With DFT (PBEsol), we obtain for Sn$_{5}$Ge$_{11}$ in Pm (+1.6% biaxial strain in the (001) plane) a mean atomic volume of 27 Å3/atom. With PBE+D3(BJ), we obtain for an atomically thin sheet of ordered ZrS0.25Se0.25Te1.5 an electronic density of states near the Fermi level (within about 0.2 eV) of 0.243 states/eV per atom.